Formula & Symmetry & Case & experiment & Method & Remark & Result \\
\hline
Al3InGe4O14 & R-3m & - & - & MACE-MPA-0 (machine-learned potential) & - & compression modulus 195 GPa \\
Pb4AsI5 & C2/m & (010) surface, 8.9 Å film & - & hybrid DFT (HSE06) & - & E_vac − E_VBM 5.57 eV \\
CdHgSTe & Pm & neutral cadmium vacancy (next to 2 S and 2 Te), 24-atom simulation cell, with respect to the elemental phases & - & hybrid DFT (HSE06) & doubtful: it includes the strain energy of another functional's geometry & formation energy E_f 3.47 eV \\
CrB-type NbB & Cmcm & Zn substituting for Nb, 1 in 14 & - & DFT (r2SCAN) & - & cell parameter a 3.306 angstrom; lattice constant b 8.741 angstrom; lattice parameter c 3.144 angstrom; average distance from the dopant site to its 7 nearest neighbors 2.476 angstrom; atomic volume change ΔΩ/Ω_0 -0.542 % \\
SrCuF4 & I4/mcm & S substituting for F, 1 in 16 & - & DFT (PBEsol) & - & theoretical maximum gap around the Fermi energy 3.009 eV; theoretical HOMO-LUMO energy gap ΔE_HL 0.000 eV \\
Ti2CoNi2Si4(11-20) surface & P3m1 & 5.8 Å thick layer & - & r2SCAN+rVV10 & - & WF 4.48 eV \\
Ti4TlIn3Sn4 & Cm & - & - & DFT (PBEsol) & - & formation energy from the elements -0.18 eV/atom \\
Ga6PAs4Sb & Pmm2 & - & - & DFT (LDA) & - & theoretical HOMO-LUMO energy gap ΔE_HL 0.154 eV \\
CsZn4P3 & P4/mmm & strontium incorporated on the cesium sublattice, 1 of 4 replaced & - & r2SCAN+SOC & doubtful & energy of substitution -0.01 eV \\
Li4CuNBr2 & Immm & - & - & DFT (r2SCAN) & - & cell parameter a 3.676 angstrom; lattice constant b 6.278 angstrom; lattice parameter c 11.93 angstrom \\
BaPdZn2 & R3m & (11-20) surface, 6.6 Å film & - & HSE12s & - & DOS near E_F (about ±0.2 eV) 0.513 states/eV per atom \\
K2NaMnCl6 & I4/m & neutral potassium self-interstitial, 30-site supercell & - & DFT (LDA) & - & net spin magnetic moment per cell 13 μB; highest spin magnetic moment among all atomic sites 4.499 μB \\
Ti2PdS6 & P-1 & two-dimensional crystal, 2L & - & HSE06+D3 & - & cleavage energy E_cl 0.32 J/m2 \\
MnAu9Ag2 & P4/mmm & neutral gold antisite on the silver site, 24-site supercell & - & PBEsol+DMFT & not the ground state & maximum PM-phase persistent d-shell moment 4.051 μB; largest instantaneous d-electron local moment 4.122 μB \\
Ba2Sc2Cu2Te3Se3 & Cm & - & - & DFT (PBEsol) & - & formation energy from the elements -1.32 eV/atom \\
SrMg2PtIn(100) surface & I4mm & 13.1 Å thick layer & - & hybrid DFT (HSE06) & - & DOS near E_F (about ±0.2 eV) 0.447 states/eV per atom \\
Mg4PdAu2(0001) surface & R-3m & 21.9 Å thick layer & - & SOGGA & - & γ_surf 0.92 J/m2 \\
Mo7CrN8 & P3m1 & Bi substituting for Mo (site 3 of 3), 1 in 14 & - & TM & - & DOS near E_F (about ±0.4 eV) 0.434 states/eV per atom; degree of spin polarisation around E_F -9.77 %; net spin magnetic moment per cell 2.818 μB; highest spin magnetic moment among all atomic sites 1.749 μB \\
CdSiP2 chalcopyrite & - & germanium incorporated on the silicon sublattice, 1 of 8 replaced & undoped CdSiP2 (chalcopyrite, I-42d): band gap 2.2 eV (298 K) & DFT (PBEsol) & - & theoretical maximum gap around the Fermi energy 1.239 eV; theoretical HOMO-LUMO energy gap ΔE_HL 1.239 eV \\
SnGe & R3m & neutral germanium vacancy (site 3 of 7), 42-atom supercell, Ge-rich conditions & - & DFT (r2SCAN) & - & formation energy E_f 1.82 eV \\
PtSi2 & Pnnm & - & - & HISS & doubtful: the k-mesh, or the interpolation on it, may be too coarse & DOS near E_F (about ±0.4 eV) 0.219 states/eV per atom \\
HfRuNiSi2(100) surface & I-4m2 & 5.7 Å thick layer & - & DFT (r2SCAN) & - & WF 4.56 eV \\
B19 TiAu & - & - & - & DFT (r2SCAN) & - & polycrystalline P-wave velocity 4.204 km/s; v_t (polycrystal) 2.054 km/s; Debye temperature from elastic constants 267.9 K \\
RbIn4 & I4/mmm & neutral indium vacancy (4-fold site), 25-site supercell & - & r2SCAN+SOC & - & DOS near E_F (about ±0.4 eV) 0.370 states/eV per atom \\